We ran TPSS on In4Al2P3As3 [No. 8] and found that its mean electron mass is 0.06 m_e.
We ran vdW-DF-C09 on H4MgCdO4 [No. 12] and found that its mean electron mass is 0.35 m_e.
When La2ScAlO6 [R-3] is calculated with BLYP (remark: doubtful), the mean electron mass is 2.71 m_e.
When WMoSeTe3 [No. 6] is calculated with rev-vdW-DF2 (remark: doubtful), the mean electron mass is 0.53 m_e.